With PBEsol, we obtain for a substitutional Pt impurity at the Ni site in Y₂NiZn (No. 225) (1 in 8) a substitution energy of -1.76 eV.
Calculations on the (001) surface of BaTeS3 (Pnma) (11.0 Å film) with HISS yield a calculated band gap of 3.19 eV.
With TASK, we obtain for an atomically thin sheet of Sc₂BiSbTe₆ (No. 8) (2 layers) (remark: doubtful) an ionization energy of 5.31 eV.
With r2SCAN+D3(BJ), we obtain for a neutral P interstitial in Zr5P2Se4 (C2/m) (33-atom cell, from the pure elements) (remark: doubtful) a formation energy of 2.06 eV.
Calculations on a slab model of the (010) surface of Hf₂ZnSi (about 9 Å thick (on the ordered crystal's own axes), with Hg for the outermost Zn) with HSE03 yield a calculated band gap of 0.00 eV.
Calculations on the (100) surface of YTaGe (P4/nmm) (4.0 Å film) with HSE06 (remark: doubtful: it includes the strain energy of another functional's geometry) yield a surface energy of 1.84 J/m².
With HSE06+D3(BJ), we obtain for an atomically thin sheet of BiSbSeTe₂ (No. 8) (2 layers) (remark: doubtful) an ionization energy of 5.20 eV.
With PBEsol, we obtain for Fe₅Pb (No. 10) a volume of 12.9 Å³ per atom.
Calculations on Ga₅AlP₅Sb (No. 25) with HSE06 yield a calculated widest gap near the Fermi level of 1.508 eV and a calculated gap between filled and empty levels of 1.508 eV.
Calculations on MnCoAl (No. 129) with r²SCAN yield a density of states within about 0.4 eV of the Fermi level of 0.733 states/eV per atom, a spin polarisation near the Fermi level of -23.41 % and a largest spin moment on one atom of 1.652 μB.
With r2SCAN+D4, we obtain for a neutral S monovacancy (site 6 of 8) in CdHg₃Zn₄S₈ (No. 156) (48-atom cell, from the pure elements) (remark: doubtful: it includes the strain energy of another functional's geometry) a formation energy of 4.00 eV.
Calculations on Mg₂AlGa₃S₄Se₄ (No. 1) with PBEsol yield a volume of 23.4 Å³ per atom.
With HSE06, we obtain for neutral Mn on the Cu site in TlCuMnSe₂ (No. 119) (25-atom cell) (remark: not the ground state) a calculated widest gap near the Fermi level of 1.008 eV, a calculated gap between filled and empty levels of 0.000 eV, a net spin moment of the cell of 29 μB and a largest spin moment on one atom of 4.389 μB.
Calculations on the (100) surface of BaMnP (P4/nmm) (9.4 Å film) with PBEsol yield a mean distance to the nearest neighbour of 2.527 Å, a distance between the film's outermost nuclei of 8.023 Å and a shortest distance between two atoms of 2.199 Å.
Calculations on a substitutional P impurity at the S site (site 2 of 2) in Y₄GaAsS₂ (No. 10) (1 in 8) with PBEsol yield a substitution energy of 1.00 eV.
Calculations on a substitutional Sn impurity at the Sb site (4-fold site) in Ru₉Zn₇Sb₈ (No. 225) (1 in 8) with LDA yield a density of states within about 0.4 eV of the Fermi level of 0.732 states/eV per atom.
With HSE06, we obtain for a (11-20)-oriented MgBeZn₂Te₄ surface (No. 156) (6.4 Å film) a calculated smallest direct gap of 2.829 eV.
With r²SCAN, we obtain for a (10-10)-oriented YPd₂Si surface (No. 194) (7.3 Å film) a surface energy of 1.75 J/m².
Calculations on Y₃Sc₃AsS₅ (No. 8) with HSE06 yield a density of states within about 0.4 eV of the Fermi level of 0.377 states/eV per atom and an energy of mixing from Sc6AsS5 and Y6AsS5 in the C2/m structure of 22.71 meV/atom.
With r2SCAN+SOC, we obtain for a (110)-oriented La₂ScAg surface (No. 99) (10.0 Å film) a density of states within about 0.2 eV of the Fermi level of 1.200 states/eV per atom.
Calculations on a (100)-oriented TiAl₆ surface (No. 12) (9.5 Å film) with WC yield a work function of 3.74 eV.
With PBEsol, we obtain for Cu₂Ag₃PdSn₂ (No. 6) a volume of 16.3 Å³ per atom.
Calculations on a (001)-oriented CsVS₂ surface (No. 15) (10.3 Å film) with r²SCAN yield an electron affinity of 3.52 eV.
With r²SCAN, we obtain for a substitutional Sn impurity at the In site in Mg₂RuIn (No. 194) (1 in 8) a density of states within about 0.4 eV of the Fermi level of 0.524 states/eV per atom.